[HSEsol] cubic MgHg3Te4 (space group P-43m): calculated band gap = 0.7 eV
[r2SCAN meta-GGA] orthorhombic sodium triniobate (space group Pmmn): calculated band gap = 3.1 eV
[HSE06 hybrid DFT] Cu2CdSiSeS3 (space group Cm): calculated band gap = 2.1 eV
[HSE06 hybrid DFT] orthorhombic BiScS3 (space group Pnma): calculated band gap = 2.2 eV
[TASK] MgZn4Se5 (space group Cmc21): calculated band gap = 3.2 eV
[r2SCAN meta-GGA] FeCo5 (space group P-3m1): calculated band gap = 0.0 eV
[r2SCAN meta-GGA] tetragonal Sr2MnZn2As2O2 (space group I4/mmm): calculated band gap = 0.0 eV
[HSE06 hybrid DFT] cubic aluminum fluoride: calculated band gap = 10.1 eV; vs observed: AlF3 (R-3c): band gap 11.0 eV (approximate value)